Within r2SCAN meta-GGA, the Co-Cu compound CoCu<sub>3</sub> (space group Pm-3m) is found to have an electronic DOS in a window of about ±0.2 eV centered on the Fermi energy of 0.428 states/eV per atom, a mean Fermi velocity ⟨v<sub>F</sub>⟩ of 5.031 10⁵ m/s, a spin polarization near E<sub>F</sub> of -43.46 % and a max. atomic spin moment m<sub>s</sub> of 1.740 μB. Within HSE06@PBE, tin magnesium sulfide (SnMgS<sub>2</sub>) (space group P4mm) is found to have a calculated minimum direct band gap of 2.097 eV. Within DFT-LDA, Al<sub>2</sub>SeS (space group Pmn2<sub>1</sub>) (uniaxially strained by +0.8% along [100]) (remark: doubtful: it relaxed to a cell whose proportions differ from the given one's by over 8%) is found to have an energy relative to the unstrained structure of 0.361 meV/atom and a longitudinal stress in uniaxial tension (+) or compression (−) of 0.654 GPa. Within DFT (PBE), a 2D sheet of tungsten molybdenum telluride (WMoTe<sub>4</sub>) (under an in-plane biaxial strain of +1.6%) is found to have an energy relative to the unstrained structure of 5.372 meV/atom and an avg. in-plane σ<sub>2D</sub> (tension > 0) of 1.549 N/m. Within DFT-LDA, cesium thallium vanadium phosphide (Cs<sub>4</sub>TlVP<sub>4</sub>) (space group I222) is found to have a volume of 32.3 A^3/atom. Within DFT (PBE), Sr<sub>3</sub>Co<sub>2</sub>Se<sub>5</sub>Cl<sub>2</sub> (space group I4/mmm) (remark: doubtful: it includes the strain energy of another functional's geometry) is found to have a formation enthalpy of -1.18 eV per atom. B<sub>2</sub>NP (space group P-6m2) was studied in rev-vdW-DF2 (remark: doubtful), where its C44 equals 9.10 GPa and its Poisson's ratio (Voigt–Reuss–Hill average) equals 0.292. Within DFT (PBE), silver chromium oxide (AgCrO<sub>2</sub>) (space group R-3m) (at the lattice parameters of NaCrO<sub>2</sub>) is found to have a max. atomic spin moment m<sub>s</sub> of 2.758 μB. Within HSE06 hybrid DFT, Cd<sub>2</sub>SSe (space group P3m1) (+1.5% biaxial strain parallel to (11-20)) is found to have a calculated minimum direct band gap of 1.316 eV. InGaAl4N6 (space group Cm) (-2% biaxial strain in the (010) plane) was studied in HSE06@PBE, where its calculated E<sub>gap</sub> equals 3.64 eV. Pb<sub>2</sub>SSe (space group P4/mmm) (uniaxially strained by +2% along [001]) was studied in WC (remark: without LO-TO splitting), where its ω<sub>max</sub>(Γ) equals 100 cm^-1. hafnium molybdenum sulfide (HfMoS<sub>5</sub>) (space group I4mm) (under an applied pressure of 1 GPa) was studied in MACE-MPA-0 (machine-learned potential), where its volume equals 35.0 A^3/atom. Within GW (G₀W₀@PBEsol), sodium tantalum selenide (Na<sub>3</sub>TaSe<sub>4</sub>) (space group I-43m) is found to have a calculated E<sub>gap</sub> of 2.84 eV. SbInNi<sub>2</sub>O<sub>6</sub> (space group R3) (+3% biaxial strain parallel to (0001)) was studied in SevenNet-l3i5 (machine-learned potential), where its energy relative to the unstrained structure equals 17.80 meV/atom and its average in-plane stress (σ<sub>xx</sub> + σ<sub>yy</sub>)/2 (tensile > 0) equals 8.164 GPa. SnSiO<sub>4</sub> (space group Cmmm) was studied in DFT (PBEsol), where its lowest zone-center optical phonon frequency (negative if imaginary) equals 134.9 cm^-1. zirconium titanium tantalum nitride (ZrTi<sub>2</sub>Ta<sub>2</sub>N<sub>5</sub>) (space group R3m) was studied in DFT (PBEsol), where its volume equals 10.3 A^3/atom. Ge<sub>2</sub>Sb<sub>2</sub>Te<sub>5</sub> (space group Cm) (+1% biaxial strain parallel to (001)) was studied in DFT (PBE) (remark: doubtful), where its energy relative to the unstrained structure equals 1.530 meV/atom. A 2D sheet of hafnium zirconium selenide (Hf<sub>3</sub>ZrSe<sub>8</sub>) (under an in-plane biaxial strain of +1.5%) was studied in PBE0@PBE, where its E<sub>vac</sub> − E<sub>CBM</sub> equals 4.28 eV. Ga2AlP2Sb (space group Imm2) (-2.25% biaxial strain in the (001) plane) was studied in DFT (PBEsol), where its maximum first-shell Ga–neighbour separation r<sub>max</sub> equals 2.563 Å and its (001) out-of-plane strain equals 2.079 %. Within DFT (PBEsol), silver antimonide (AgSb) (space group P6<sub>3</sub>/mmc) is found to have a volume of 22.9 A^3/atom. Within r2SCAN meta-GGA, Hf6CN5 (space group P-3m1) (+1% uniaxial strain along [1-100], other dimensions held) is found to have a mean distance to the closest neighbouring atom of 2.260 Å, a shortest Hf–X distance (X in the first shell) of 2.252 Å and a maximum first-shell Hf–neighbour separation r<sub>max</sub> of 2.330 Å. strontium hafnium oxide (SrHfO<sub>3</sub>) (space group Cmcm) (uniaxially strained by -0.5% along [100]) was studied in HSE06@PBE, where its calculated E<sub>gap</sub> equals 5.72 eV. Measurements on unstrained SrHfO3 (cubic perovskite, Pm-3m) find a band gap of 6.1 eV. VW<sub>3</sub>S<sub>7</sub>Se (space group P3m1) (at the lattice parameters of NbW<sub>3</sub>S<sub>7</sub>Se) was studied in DFT-LDA, where its electronic DOS in a window of about ±0.4 eV centered on the Fermi energy equals 0.222 states/eV per atom. TaNb<sub>3</sub>As<sub>2</sub>Bi<sub>2</sub> (space group Pmm2) was studied in DFT (PBEsol), where its unit cell dimension a equals 3.581 Å, its b lattice parameter equals 3.593 Å, its unit cell dimension c equals 12.30 Å, its ρ equals 10.78 g/cm3, its mean distance to the closest neighbouring atom equals 2.689 Å and its shortest Nb–X distance (X in the first shell) equals 2.632 Å.